According to DD-RSH-CAM with spin-orbit coupling, cubic perovskite CsCdBr3 in #221 has a calculated excess of the least direct gap over the band gap by DD-RSH-CAM of 0.35 eV.